Simulation summary

Within r2SCAN, Sc8Sb3PTe4 [R-3m] is found to have a plasma frequency of 3.09 eV, a r.m.s. Fermi speed of 3.96 ×10⁵ m/s, a product of resistivity and mean free path of 21.9 ×10⁻¹⁶ Ω m², a smallest intraband plasma frequency of 2.79 eV, an ω<sub>p</sub>,max of 3.23 eV and a resistivity–mean free path product along the best axis of 19.9 ×10⁻¹⁶ Ω m².

Within r2SCAN, intermetallic Ti<sub>2</sub>Ni<sub>2</sub>Cu<sub>3</sub> [C2/m] is found to have a plasma frequency of 3.47 eV, a r.m.s. Fermi speed of 3.61 ×10⁵ m/s, a product of resistivity and mean free path of 15.6 ×10⁻¹⁶ Ω m², a smallest intraband plasma frequency of 2.18 eV, an ω<sub>p</sub>,max of 4.48 eV and a resistivity–mean free path product along the best axis of 9.58 ×10⁻¹⁶ Ω m².

intermetallic Ca<sub>2</sub>Ag<sub>4</sub>ZnGa<sub>3</sub> [P-4m2] was studied in r2SCAN, where its plasma frequency equals 6.10 eV, its r.m.s. Fermi speed equals 7.58 ×10⁵ m/s, its product of resistivity and mean free path equals 10.7 ×10⁻¹⁶ Ω m², its smallest intraband plasma frequency equals 5.44 eV, its ω<sub>p</sub>,max equals 6.40 eV and its resistivity–mean free path product along the best axis equals 9.43 ×10⁻¹⁶ Ω m².

Sn5Te7 [C2/m] was studied in r2SCAN+rVV10, where its plasma frequency equals 1.66 eV, its r.m.s. Fermi speed equals 3.05 ×10⁵ m/s, its product of resistivity and mean free path equals 61.9 ×10⁻¹⁶ Ω m², its smallest intraband plasma frequency equals 0.97 eV, its ω<sub>p</sub>,max equals 2.27 eV and its resistivity–mean free path product along the best axis equals 36.7 ×10⁻¹⁶ Ω m².

Within r2SCAN, intermetallic Zr<sub>4</sub>MoRu<sub>3</sub> [P4/mmm] is found to have a plasma frequency of 4.91 eV, a r.m.s. Fermi speed of 5.73 ×10⁵ m/s, a product of resistivity and mean free path of 12.7 ×10⁻¹⁶ Ω m², a smallest intraband plasma frequency of 3.98 eV, an ω<sub>p</sub>,max of 5.32 eV and a resistivity–mean free path product along the best axis of 10.5 ×10⁻¹⁶ Ω m².

intermetallic Au<sub>4</sub>Zn<sub>4</sub>Sn [I4/m] was studied in r2SCAN, where its plasma frequency equals 7.12 eV, its r.m.s. Fermi speed equals 10.8 ×10⁵ m/s, its product of resistivity and mean free path equals 10.9 ×10⁻¹⁶ Ω m², its smallest intraband plasma frequency equals 7.04 eV, its ω<sub>p</sub>,max equals 7.29 eV and its resistivity–mean free path product along the best axis equals 10.7 ×10⁻¹⁶ Ω m².

the strontium rhodium platinum silicide SrRhPtSi<sub>2</sub> [I-4m2] was studied in r2SCAN, where its plasma frequency equals 4.12 eV, its r.m.s. Fermi speed equals 4.33 ×10⁵ m/s, its product of resistivity and mean free path equals 14.6 ×10⁻¹⁶ Ω m², its smallest intraband plasma frequency equals 4.01 eV, its ω<sub>p</sub>,max equals 4.33 eV and its resistivity–mean free path product along the best axis equals 13.8 ×10⁻¹⁶ Ω m².

Within r2SCAN, the lanthanum palladium gold germanide La<sub>2</sub>PdAu<sub>3</sub>Ge<sub>4</sub> [P4mm] is found to have a plasma frequency of 4.37 eV, a r.m.s. Fermi speed of 6.14 ×10⁵ m/s, a product of resistivity and mean free path of 17.2 ×10⁻¹⁶ Ω m², a smallest intraband plasma frequency of 3.17 eV, an ω<sub>p</sub>,max of 4.86 eV and a resistivity–mean free path product along the best axis of 14.2 ×10⁻¹⁶ Ω m².